NTa<sub>8</sub> [#136] | HISS | calculated E<sub>g</sub> 0.0 eV
MgO<sub>4</sub>V<sub>2</sub> [#141] | BLYP | net magnetization 0.0 Bohr magnetons per atom